Computed values

intermetallic Ti4CuBi2 (100) surface [I4/mcm], 10.5 Å thick film by PET-MAD-S 1.6 (machine-learned potential) → surface energy per unit area 1.4 J/m2